Calculated properties

Zr5CN4 in C2/m; WC; electronic DOS in a window of about ±0.2 eV centered on the Fermi energy 0.298 states/eV per atom
B6O (boron suboxide) in R-3m; DFT-LDA; theoretical maximum bandgap in the neighbourhood of the Fermi energy 1.935 eV; theoretical ε(lowest unoccupied) − ε(highest occupied) 1.935 eV